Calculated properties

Calculations on a neutral Ge-on-Ni antisite (GeNi) (next to 2 Co, 2 Ge, 2 Ni and 4 Si) in CoNi3GeSi3 (Pm) (32-atom cell, from the pure elements) with PET-OMat-S (machine-learned potential) yield a defect formation enthalpy ΔHf of 2.5 eV. With r²SCAN, we obtain for MgZnSSe (R3m) a mean atomic volume of 23 Å^3/atom.